Calculations on TaHf (No. 65) with r2SCAN yield a density of states within about 0.4 eV of the Fermi level of 1.495 states/eV per atom.

Calculations on SiC (C2) with RPBE yield a density of states within about 0.4 eV of the Fermi level of 0.149 states/eV per atom.